As measured, Sn (β-Sn, I41/amd) has a highest zone-centre phonon of 126.6 cm⁻¹ (Γ5 mode, zero-pressure value of fit to pressure data, Raman spectroscopy). DFT-r2SCAN predicts that hcp Sn (P6₃/mmc) (remark: without LO-TO splitting) has a highest zone-center phonon of 91 cm⁻¹.

rev-vdW-DF2 gives Ru₃MoHf₂Si₃ (Amm2) a formation energy of -0.72 eV per atom.

DFT-PBEsol gives IrPd2Au3 (C2/m) (-1.6% biaxial strain in the (100) plane) a longest distance from Au to its first shell of neighbours of 2.898 Å and a strain normal to the (100) plane of 2.109 %.

DFT-r2SCAN predicts that Y₂C₃ (I4̄3d) (uniaxial strain ∥ [111]: -1.5%) has a density of states within about 0.4 eV of the Fermi level of 0.317 states/eV per atom, an energy relative to the unstrained cell of 0.282 meV/atom and a uniaxial stress, positive in tension of -1.527 GPa.